DFT results

formula, space group, functional, remark, alloy formation enthalpy from the P63/mmc parent compounds LiO and LiS [meV atom⁻¹]
Li₄S₃O, P3m1, MACE-MPA-0 (machine-learned potential), doubtful: the cell and its end members may not have kept one structure, 9.319